First-principles data

hydrogen at the coherent interface between copper (111) and bilayer hexagonal BN (solute at its lowest-energy site, one per 0.66 nm², with BN strained 0.7% and 0.7% to fit a 1:1 surface-cell match at 0° rotation) was studied in r²SCAN+rVV10 (remark: an idealized interface, with no sites tried inside the BN), where its minimum H-Cu distance from the solute equals 1.69 Å, its Bader partial charge of the H impurity atom equals -0.31 e, its Hirshfeld-projected local moment on the H impurity atom equals 0.00 μ_B and its Voronoi cell volume of the H solute equals 9.6 Å3.